HSE06 gives a PbSe$_{3}$(001) slab (P2$_{1}$/m, no. 11) (Se termination above Se and Se, from the bulk band edges) an E$_{vac}$ − E$_{VBM}$ of 4.85 eV.

HSE06 gives a Sn$_{3}$Sr$_{9}$O$_{2}$(0001) slab (P-3m1, no. 164) (Sr$_{3}$Sn termination above O, Sr$_{3}$Sn and O, from the bulk band edges) an E$_{vac}$ − E$_{VBM}$ of 3.45 eV.

HSE06 gives a SrBa$_{2}$O$_{3}$(001) slab (Immm, no. 71) (Ba termination above O, from the bulk band edges) an E$_{vac}$ − E$_{VBM}$ of 3.55 eV.

r2SCAN predicts that a 2H-AlAuO$_{2}$(10-11) slab (P6$_{3}$/mmc, no. 194) (O termination above Au (out of AuO) and Al, from the bulk band edges) has an E$_{vac}$ − E$_{VBM}$ of 5.68 eV.